r2SCAN gives CuSnAs in P6₃mc a crystal density of 6.390 g/cm3, an average nearest-neighbor distance of 2.500 angstrom, a unit-cell parameter a of 3.973 angstrom, a c-axis lattice parameter of 9.777 angstrom and a mean distance d_avg of the 7 nearest atoms from the Sn site of 2.876 angstrom.